First-principles data

amorphous form of InGaZnO4, In atom (bonded to 5 O; 3.83 Å from the defect) at interstitial H (charge +1; as a hydroxyl; nearest metals Ga at 2.5 Å, Ga at 2.6 Å, In at 2.6 Å, Ga at 2.9 Å and Zn at 3.1 Å) by HSE06 on r2SCAN geometries (remark: such values missed their lab check, which had only other elements; a learned potential made the glass) → ¹¹⁵In NQCC (C_Q) 224 MHz